Calculated properties

According to SevenNet-0 (machine-learned potential), rhombohedral MgN2Si [No. 166] has a mean atomic volume of 8.6 Å3/atom.